crystal  space group  theory  density [g/cm³]  energy above competing phases [meV/atom]  cohesive energy [eV/atom]  experiment
Rb2PbO3  Cmc21  r²SCAN  5.77  -43  3.49  Rb2PbO3 (Pnma): density 5.69 g/cm³ (directly measured, not X-ray density)